When orthorhombic Cu3Ge is calculated with HSE06, the calculated band gap is 0.00 eV.